First-principles data

HISS run on V_O + 2 F near the m-HfO2(001)/a-SiO2 interface, d_int = 0.6 Å (in a-SiO2, from interface #1) (remark: one site in one model; the same calculation in HSE06 missed its lab check) finished: trap level Et(0/-2) above EV of monoclinic HfO2 = 6.05 eV